Calculated properties

La3CoSb [No. 221] by r2SCAN+rVV10 -> largest magnetic moment from the spin density integrated over an atomic sphere 0.22 μ_B
Ti3FePd12 [No. 187] by r2SCAN meta-GGA -> largest magnetic moment from the spin density integrated over an atomic sphere 3.65 μ_B
MnGa2S4 [No. 111] by r2SCAN meta-GGA -> largest magnetic moment from the spin density integrated over an atomic sphere 4.17 μ_B
Gd2MoO3(SeO3)3 [No. 2] by r2SCAN meta-GGA -> largest magnetic moment from the spin density integrated over an atomic sphere 6.88 μ_B
RbPuVCl6 [No. 163] by r2SCAN+U -> largest magnetic moment from the spin density integrated over an atomic sphere 4.72 μ_B
GdMn2O5 [No. 55] by r2SCAN+U -> largest magnetic moment from the spin density integrated over an atomic sphere 6.88 μ_B, energy change from the most favourable altermagnetic order to the most favourable competing order -3.0 meV per magnetic atom
NiPd5Se [No. 123] by r2SCAN meta-GGA -> largest magnetic moment from the spin density integrated over an atomic sphere 1.40 μ_B
BaCuCo2F8 [No. 2] by r2SCAN+U -> largest magnetic moment from the spin density integrated over an atomic sphere 2.57 μ_B